Q: What does r2SCAN ΔSCF on r2SCAN+rVV10 geometries give for a C atom (in CH3; bonded to 3 H, and to Si of the surface) of reacted AlMe2Cl (split into CH3AlCl (on O) and CH3 (on Si)) on non-crystalline SiO$_{2}$ carrying 4.1 fluorine atoms per nm² of surface (areal coverage of 0.69 per square nanometer) (remark: not checked against measurements; one small patch, and a learned potential made the glass; the surface is metastable, as it has a lower form; other products may be lower)?
A: The C 1s CLS (reference: C bonded to 3 H and Al in AlMe2Cl gas) is 0.62 eV, the initial-state part of the C 1s shift (relative to C bonded to 3 H and Al in gaseous AlMe2Cl) is 1.08 eV and the final-state (screening) part of the C 1s shift (relative to C bonded to 3 H and Al in gaseous AlMe2Cl) is -0.46 eV.